When Al replacing Hf next to a vacancy on the O sublattice in m-HfO2 (charge 0, spin 1/2, on the O site with 3 Hf at a mean 2.08 Å, about C1 symmetry, nucleus: Hf with 6 O at 2.03 to 2.22 Å, with the most spin) is calculated with DFT-HSE06 (remark: hardly checked against measurements for such a metal; the orbital term is left out, and may be large; the isotropic part lacks core polarization), the A_iso(¹⁷⁷Hf) is 208 MHz and the dipolar ¹⁷⁷Hf hyperfine coupling constant T (A∥ = a_iso + 2T) is 13.9 MHz.